Simulation summary

Formula & Case & Theory & Remark & Change in vacuum level on adsorption (after minus before) [eV] \\
\hline
hydroxyl-covered (0001) face of alpha-Al$_2$O$_3$ bearing 15.3 bridged OH groups per square nanometre & intact adsorbed SiF4, adsorbed at a surface density of 0.73 × 10¹⁴ per cm² & r2SCAN on r2SCAN+rVV10 geometries & a bond of the surface opens & 1.11 \\
pristine p(2×2)-reconstructed Si(100) with buckled dimers & intact adsorbed HfCl4, adsorbed at a surface density of 0.85 × 10¹⁴ per cm² & r2SCAN on r2SCAN+rVV10 geometries & at best metastable, as a reacted form is lower & 0.24 \\